monoclinic Ta3Bi7O18 in C2/m
functional: r²SCAN
mean Bader charge (Bi): 1.97 e
mean Bader charge (Ta): 3.04 e
mean Bader charge (O): -1.27 e

triclinic ZnK4O3 in P-1
functional: r²SCAN
mean Bader charge (K): 0.80 e
mean Bader charge (Zn): 1.02 e
mean Bader charge (O): -1.40 e

tetragonal HgPt in P4/mmm
functional: r²SCAN
mean Bader charge (Pt): -0.28 e
mean Bader charge (Hg): 0.28 e

tetragonal RuCrSrP2 in I-4m2
functional: r²SCAN
mean Bader charge (Sr): 1.44 e
mean Bader charge (Cr): 0.88 e
mean Bader charge (Ru): -0.27 e
mean Bader charge (P): -1.02 e

tetragonal GaRu4Zr3 in P4/mmm
functional: r²SCAN
mean Bader charge (Zr): 1.57 e
mean Bader charge (Ru): -1.26 e
mean Bader charge (Ga): 0.33 e

hexagonal ZnAuTi in P63/mmc
functional: r²SCAN
mean Bader charge (Ti): 1.32 e
mean Bader charge (Au): -1.42 e
mean Bader charge (Zn): 0.10 e

monoclinic SnPd8Mn2 in C2/m
functional: r²SCAN
mean Bader charge (Mn): 0.91 e
mean Bader charge (Pd): -0.33 e
mean Bader charge (Sn): 0.85 e

monoclinic SnIn3Sr3 in C2/m
functional: r²SCAN
mean Bader charge (Sr): 1.32 e
mean Bader charge (In): -1.01 e
mean Bader charge (Sn): -0.96 e